Computed values

r2SCAN run on AlHfBO5 [P21/c] finished: ρ = 6.11 g/cc, energy above the convex hull of competing phases = 56 meV atom⁻¹, cohesive energy E_c = 7.01 eV per atom
r2SCAN+rVV10 run on yttrium bismuth cobalt sulfide YBiCoS5 [#2], no spin finished: ρ = 5.16 g/cc, cohesive energy E_c = 4.42 eV per atom, total DOS at the Fermi energy = 0.205 per eV per atom
r2SCAN+rVV10 run on GaSnNO4 [#4] finished: ρ = 5.08 g/cc, energy above the convex hull of competing phases = 31 meV atom⁻¹, cohesive energy E_c = 4.84 eV per atom
r2SCAN+rVV10 run on Cu(OH)Br [#14] finished: ρ = 4.54 g/cc, energy above the convex hull of competing phases = 7 meV atom⁻¹, cohesive energy E_c = 3.45 eV per atom